DFT results

Bis(cyclopentadienyl)cobalt adsorbed on methylated amorphous SiO2 (a model of SiOCH), with 2.8 Si-CH3 and 1.4 OH per nm² (1.45 nm² cell) was studied in optB88-vdW//r2SCAN+rVV10 (remark: not checked against measurements; one patch of a glass that a learned potential made; the slab may have a lower form), where its molecular adsorption energy (negative if bound) equals -0.83 eV.